Calculations on MoSi2-type HfPd2 with r2SCAN yield a calculated density of 12.87 g/cm³, an energy relative to competing phases of 9 meV/atom, an E_coh per atom of 5.67 eV per atom and an electronic DOS g(E_F) of 0.58 per eV per atom.
Calculations on Mg2PdO4 [Cm] with r2SCAN yield a calculated density of 4.77 g/cm³, an energy relative to competing phases of 38 meV/atom and an E_coh per atom of 4.61 eV per atom.
Calculations on Sc5Mg12Al [P31m, #157] with r2SCAN yield a calculated density of 2.20 g/cm³, an energy relative to competing phases of 52 meV/atom, an E_coh per atom of 2.50 eV per atom and an electronic DOS g(E_F) of 0.57 per eV per atom.
Calculations on In3Te2 [R-3m, #166] with r2SCAN+rVV10 yield a calculated density of 6.59 g/cm³, an energy relative to competing phases of 39 meV/atom, an E_coh per atom of 2.90 eV per atom and an electronic DOS g(E_F) of 0.32 per eV per atom.